DFT results

Crystal & Space group & Method & Shear modulus [GPa] & Young's modulus [GPa] \\
\hline
KCu$_3$S$_2$ & P$\bar{3}$m1 & r2SCAN+rVV10 & 14 & 35 \\
Pt$_3$Te & I4/mmm & r2SCAN+D4 & 41 & 103 \\
In$_2$Al$_3$Sb$_5$ & C222$_1$ & r2SCAN+rVV10 & 28 & 71 \\
V2GaAl5 & P4/mmm & r2SCAN & 108 & 255 \\
Cs$_4$Sn$_2$Br$_3$Cl$_9$ & Cm & r2SCAN & 5 & 13 \\
In$_5$SnO$_6$(OH)$_6$ & P1 & r2SCAN & 65 & 168 \\
TiN$_3$ & P4/mmm & r2SCAN & 80 & 205 \\
In$_4$O$_5$(NO$_3$)$_2$ & C2/c & r2SCAN+rVV10 & 20 & 50 \\
O$_{24}$Te$_{7}$U & R$\bar{3}$, #148 & r2SCAN & 96 & 216 \\
Nb$_2$Fe$_2$SnTe & P$\bar{4}$m2 & r2SCAN+rVV10 & 87 & 224 \\
ThZr6Ni7In3PbBi3 & R3 & r2SCAN & 66 & 166 \\
PdZnAs & F$\bar{4}$3m & r2SCAN & 6 & 17 \\
Re$_2$Al$_3$Si & P4mm & r2SCAN & 111 & 283 \\
K$_3$Cu$_3$SeS$_2$ & Cmcm & r2SCAN+rVV10 & 30 & 73 \\
PtP$_3$ & Im$\bar{3}$ & r2SCAN & 76 & 194 \\
Ge$_4$O$_7$F & Imm2 & r2SCAN & 99 & 254 \\
LuPd$_2$Au$_2$ & Cmmm & r2SCAN & 52 & 140 \\
scheelite-type barium molybdate & - & r2SCAN & 26 & 68 \\
tetragonal bismuth oxychloride & - & r2SCAN+rVV10 & 34 & 87 \\
Mg2MnAu3Sb3 & Imm2 & r2SCAN & 27 & 74 \\
Y$_2$Au$_2$In & P4/mbm & r2SCAN & 35 & 92 \\
LiSiAsTe & Pca2$_1$ & r2SCAN & 14 & 36 \\
LaAlN2 & P212121 & PBEsol & 59 & 155 \\
LaIrSb$_3$ & Pbcm & r2SCAN & 42 & 108 \\